1. Ba3PtO4 in I4/mmm: AM05 (remark: doubtful) m$_{e}$* 0.50 m₀
2. InSn$_{3}$C$_{3}$N in Pm: r2SCAN meta-GGA m$_{e}$* 0.08 m₀
3. BeAg2TiSe4 (beryllium silver titanium selenide) in No. 82: HISS+SOC m$_{e}$* 1.00 m₀
4. SrCdO2 in R-3m: HSE06 hybrid DFT m$_{e}$* 0.29 m₀
5. CdZn$_{2}$STe$_{2}$ in I$\bar{4}$m2: DFT (PBEsol) m$_{e}$* 0.08 m₀
6. Na3LiCu4S4 in C2/m: r²SCAN+D3(BJ) m$_{e}$* 0.19 m₀
7. BSeF in R3m: rev-vdW-DF2 m$_{e}$* 0.40 m₀
8. In3Al3P5Sb in Cm: HISS m$_{e}$* 0.21 m₀
9. HgZn$_{4}$S$_{5}$ in I$\bar{4}$m2: HSE06 hybrid DFT m$_{e}$* 0.19 m₀
10. RbH2I in Pmmn: r²SCAN+D3(BJ) m$_{e}$* 1.04 m₀
11. Mg2Zn2STe3 in Pm: OFR2 m$_{e}$* 0.15 m₀
12. BeSiBiSb in Cc: r2SCAN meta-GGA (remark: doubtful) m$_{e}$* 0.30 m₀
13. BaSrGeSe4 in Pm: GLLB-SC m$_{e}$* 0.44 m₀
14. Ca$_{3}$NF$_{3}$ in P2$_{1}$/m: DFT (PBEsol) m$_{e}$* 0.53 m₀
15. Y3TaSe7 in Cmcm: DFT (PBEsol) (remark: doubtful) m$_{e}$* 0.46 m₀
16. Zn$_{5}$S$_{2}$Se$_{2}$Te in R3m: r2SCAN meta-GGA m$_{e}$* 0.16 m₀
17. In$_{6}$Si$_{5}$ in R$\bar{3}$c: HSE06 hybrid DFT m$_{e}$* 0.07 m₀
18. Sr$_{2}$PdO$_{4}$ in Cmmm: HSE06 hybrid DFT m$_{e}$* 1.58 m₀
19. Ge$_{4}$F$_{4}$IBr$_{3}$ in Cm: rVV10 m$_{e}$* 0.56 m₀
20. Mg$_{3}$BN$_{3}$ (magnesium boronitride) in P4/mmm: rMS-RPBEl m$_{e}$* 0.26 m₀
21. RbPBr$_{6}$ in C2/m: DFT (PBEsol) (remark: doubtful: the gap is so narrow that the bands may be inverted) m$_{e}$* 0.44 m₀
22. PbHg$_{3}$S$_{4}$ in I$\bar{4}$2m: DFT-LDA (remark: doubtful) m$_{e}$* 0.29 m₀
23. BaSnWO6 in P312: DFT (PBEsol) m$_{e}$* 0.64 m₀
24. HfSi$_{4}$C$_{5}$ in P3m1: r2SCAN meta-GGA m$_{e}$* 0.97 m₀
25. K$_{3}$TaSeTe$_{3}$ in R3m: HSE06 hybrid DFT m$_{e}$* 0.97 m₀
26. MgLaNO in P4/mmm: LAK m$_{e}$* 0.26 m₀
27. CsNa$_{2}$As in Fm$\bar{3}$m: r2SCAN meta-GGA m$_{e}$* 0.13 m₀
28. In$_{2}$CrN$_{3}$ in C2/m: HSE06 hybrid DFT (remark: doubtful) m$_{e}$* 0.41 m₀
29. LaYMo2N6 in Pm: DFT (PBEsol) m$_{e}$* 0.81 m₀
30. In$_{2}$Al$_{2}$SSe$_{3}$ in Cm: rVV10 m$_{e}$* 0.15 m₀
31. CdHgZn$_{4}$S$_{4}$Se$_{2}$ in Cm: TM m$_{e}$* 0.12 m₀
32. AgAlSiO4 in I-4: DFT (PBEsol) m$_{e}$* 0.44 m₀